DFT results

DFT-r2SCAN predicts that Y₂ScAuN (space group P4/mmm) has a nitrogen 2p occupation number per atom of 4.2 and a N 2p-band center vs. E_F (occupied states) of -4.17 eV. DFT-r2SCAN predicts that Ti₈VSb₂ (space group Immm) has an antimony 5p occupation number per atom of 3.8 and a Sb 5p-band center vs. E_F (occupied states) of -4.21 eV. r²SCAN+rVV10 predicts that FrLaMnSe₃ (space group Cmcm) has a lanthanum 5d occupation number per atom of 1.8, a lanthanum 4f occupation number per atom of 0.2, an occupied La 4f band center relative to the valence band maximum of -0.99 eV, a manganese 3d occupation number per atom of 5.4, an occupied Mn 3d band center relative to the valence band maximum of -2.52 eV and a selenium 4p occupation number per atom of 4.9. DFT-r2SCAN gives La₂Zn₂Si₃ (space group Cmcm) a silicon 3p occupation number per atom of 3.1 and a Si 3p-band center vs. E_F (occupied states) of -3.23 eV. DFT-r2SCAN predicts that Pd₆AuBi₃ (space group C2/m) has a bismuth 6p occupation number per atom of 3.1 and a Bi 6p-band center vs. E_F (occupied states) of -3.70 eV. DFT-r2SCAN gives Tl₂AgBiF₆ (space group C2/m) a thallium 6s occupation number per atom of 1.9, an occupied Tl 6s band center relative to the valence band maximum of -3.66 eV, a thallium 6p occupation number per atom of 0.4, an occupied Tl 6p band center relative to the valence band maximum of -4.29 eV, a silver 4d occupation number per atom of 9.9 and an occupied Ag 4d band center relative to the valence band maximum of -1.19 eV. r²SCAN+rVV10 predicts that Y5PdSb2 (space group Pnma) has an yttrium 4d occupation number per atom of 2.1, an Y 4d-band center vs. E_F (occupied states) of -2.01 eV, a palladium 4d occupation number per atom of 9.2, a Pd 4d-band center vs. E_F (occupied states) of -3.77 eV, an antimony 5s occupation number per atom of 1.5 and a Sb 5s-band center vs. E_F (occupied states) of -9.95 eV. r²SCAN+U gives TbMn₂O₅ (space group Pbam) a terbium 5d occupation number per atom of 1.2, an occupied Tb 5d band center relative to the valence band maximum of -3.62 eV, a manganese 3d occupation number per atom of 4.8, an occupied Mn 3d band center relative to the valence band maximum of -3.81 eV, an oxygen 2p occupation number per atom of 5.0 and an occupied O 2p band center relative to the valence band maximum of -3.15 eV. DFT-r2SCAN predicts that V₆C₃N (space group R3) has a vanadium 3d occupation number per atom of 3.8, a V 3d-band center vs. E_F (occupied states) of -2.66 eV, a carbon 2p occupation number per atom of 3.3, a C 2p-band center vs. E_F (occupied states) of -4.51 eV, a nitrogen 2p occupation number per atom of 4.1 and a N 2p-band center vs. E_F (occupied states) of -6.13 eV. DFT-r2SCAN predicts that aluminum rubidium sulfate (RbAl(SO₄)₂) (space group P3̄m1) has a rubidium 4p occupation number per atom of 6.0, an occupied Rb 4p band center relative to the valence band maximum of -7.95 eV, an aluminum 3p occupation number per atom of 0.8, an occupied Al 3p band center relative to the valence band maximum of -7.46 eV, a sulfur 3p occupation number per atom of 1.2 and an occupied S 3p band center relative to the valence band maximum of -6.47 eV. DFT-r2SCAN predicts that LaRh3 (space group P63/mmc) has a lanthanum 5d occupation number per atom of 2.1, a La 5d-band center vs. E_F (occupied states) of -2.54 eV, a lanthanum 4f occupation number per atom of 0.2, a La 4f-band center vs. E_F (occupied states) of -1.73 eV, a rhodium 4d occupation number per atom of 8.2 and a Rh 4d-band center vs. E_F (occupied states) of -2.43 eV. DFT-r2SCAN gives Na₂BaCd₂Sn₂ (space group R3̄m) a barium 5p occupation number per atom of 6.0, a Ba 5p-band center vs. E_F (occupied states) of -14.13 eV, a cadmium 4d occupation number per atom of 10, a Cd 4d-band center vs. E_F (occupied states) of -9.29 eV, a tin 5s occupation number per atom of 1.7 and a Sn 5s-band center vs. E_F (occupied states) of -7.13 eV. DFT-r2SCAN predicts that Mg₂ZrCo₉ (space group R3̄m) has a zirconium 4d occupation number per atom of 3.2, a Zr 4d-band center vs. E_F (occupied states) of -2.70 eV, a cobalt 3d occupation number per atom of 7.8 and a Co 3d-band center vs. E_F (occupied states) of -2.77 eV. DFT-r2SCAN predicts that Sc4AsSeS2 (space group P2/m) has a scandium 3d occupation number per atom of 1.9, a Sc 3d-band center vs. E_F (occupied states) of -3.43 eV, an arsenic 4s occupation number per atom of 1.6, an As 4s-band center vs. E_F (occupied states) of -11.74 eV, an arsenic 4p occupation number per atom of 4.1 and an As 4p-band center vs. E_F (occupied states) of -3.48 eV. DFT-r2SCAN gives Pd₇InSb₂P₂ (space group I4/mmm) an antimony 5s occupation number per atom of 1.8, a Sb 5s-band center vs. E_F (occupied states) of -9.18 eV, an antimony 5p occupation number per atom of 3.1, a Sb 5p-band center vs. E_F (occupied states) of -3.19 eV, a phosphorus 3p occupation number per atom of 3.4 and a P 3p-band center vs. E_F (occupied states) of -4.03 eV. DFT-r2SCAN predicts that In₂AlF₅ (space group P4/mmm) has a fluorine 2p occupation number per atom of 5.7 and an occupied F 2p band center relative to the valence band maximum of -4.20 eV. DFT-r2SCAN gives Ra₂MoO₃F₄ (space group Cc) a molybdenum 4d occupation number per atom of 3.3, an occupied Mo 4d band center relative to the valence band maximum of -3.58 eV, an oxygen 2p occupation number per atom of 4.8, an occupied O 2p band center relative to the valence band maximum of -1.74 eV, a fluorine 2p occupation number per atom of 5.8 and an occupied F 2p band center relative to the valence band maximum of -1.46 eV. DFT-r2SCAN predicts that La₆Fe₂Zn (space group Immm) has a lanthanum 5d occupation number per atom of 2.4, a La 5d-band center vs. E_F (occupied states) of -1.27 eV, a lanthanum 4f occupation number per atom of 0.1, a La 4f-band center vs. E_F (occupied states) of -0.90 eV, an iron 3d occupation number per atom of 6.7 and a Fe 3d-band center vs. E_F (occupied states) of -2.34 eV. DFT-r2SCAN predicts that CaRuRhB₂ (space group I4̄m2) has a ruthenium 4d occupation number per atom of 7.4, a Ru 4d-band center vs. E_F (occupied states) of -2.92 eV, a rhodium 4d occupation number per atom of 8.2, a Rh 4d-band center vs. E_F (occupied states) of -3.51 eV, a boron 2p occupation number per atom of 2.4 and a B 2p-band center vs. E_F (occupied states) of -3.71 eV. DFT-r2SCAN predicts that Ca₂Pt₃AgGe₄ (space group P4̄m2) has a germanium 4p occupation number per atom of 3.1 and a Ge 4p-band center vs. E_F (occupied states) of -3.62 eV. r²SCAN+U predicts that NaTl₂CuF₈ (space group P1̄) has a thallium 6s occupation number per atom of 0.9, a Tl 6s-band center vs. E_F (occupied states) of -5.92 eV, a thallium 6p occupation number per atom of 0.5, a Tl 6p-band center vs. E_F (occupied states) of -5.68 eV, a copper 3d occupation number per atom of 9.1 and a Cu 3d-band center vs. E_F (occupied states) of -5.07 eV. r²SCAN+rVV10 predicts that PbGeTe₂ (space group R3̄m) has a tellurium 5s occupation number per atom of 1.8, an occupied Te 5s band center relative to the valence band maximum of -11.07 eV, a tellurium 5p occupation number per atom of 4.3 and an occupied Te 5p band center relative to the valence band maximum of -2.53 eV. r²SCAN+U+rVV10 gives PbMnI₄ (space group C2/m) a lead 6s occupation number per atom of 2.0, an occupied Pb 6s band center relative to the valence band maximum of -7.04 eV, a lead 6p occupation number per atom of 1.6, a manganese 3d occupation number per atom of 5.2, an occupied Mn 3d band center relative to the valence band maximum of -4.10 eV and an iodine 5p occupation number per atom of 5.4. DFT-r2SCAN gives HfPt₄Zn₂Ga (space group P4/mmm) a gallium 4s occupation number per atom of 1.2, a Ga 4s-band center vs. E_F (occupied states) of -7.93 eV, a gallium 4p occupation number per atom of 2.6 and a Ga 4p-band center vs. E_F (occupied states) of -4.77 eV.